Simulation summary

With HSE06, we obtain for W2IrPt in I4/mmm (remark: doubtful: it includes the strain energy of another functional's geometry) an energy relative to the Pmm2 structure of 46.05 meV/atom.
With HSE06, we obtain for ordered W0.5Mo0.5Pt in #139 (remark: doubtful: it includes the strain energy of another functional's geometry) an energy relative to the Pmm2 structure of 89.18 meV/atom.